DFT results

| crystal | space group | case | functional | result |
|---|---|---|---|---|
| tetragonal Nb3Pt4 | I4/mmm, No. 139 | - | HISS | lowest zone-center optical phonon frequency (negative if imaginary) 70.31 cm-1 |
| cubic RhAsSe | P2_13, No. 198 | -1.5% (111) biaxial strain | PET-OMAD-S (machine-learned potential) | E_strain 5.782 meV/atom; average in-plane stress (tensile positive) -3.672 GPa |
| rhombohedral ordered In0.6Al0.4P0.4Sb0.6 | R3m, No. 160 | ε_[1-100] = +3%, uniaxial | HSEsol | E_strain 6.215 meV/atom; stress along the uniaxial loading direction (positive for tension) 2.311 GPa |
| CaSn2S3 | P-3m1 | - | DFT (r2SCAN) | calculated band gap E_g 0.7 eV |
| rhombohedral ordered Hf0.5Zr0.5RhP | R3m, No. 160 | - | DFT (PBEsol) | θ_D from the mean sound velocity 345.1 K |
| monoclinic AuInSe2 | C2, No. 5 | - | WC | E_f -0.3 eV atom⁻¹ |
| tetragonal Cu2ZnCl4 | P-42m, No. 111 | - | DFT (r2SCAN) | average electron effective mass 0.36 m0 |
| Sc3HgGa2 | P4/mmm | - | DFT (r2SCAN) | ρ 6.715 g/cm3; average nearest-neighbor distance 2.915 angstrom; lattice constant a 3.341 angstrom; lattice constant c 10.52 angstrom; average distance from the Hg site to its 8 nearest neighbors 3.029 angstrom |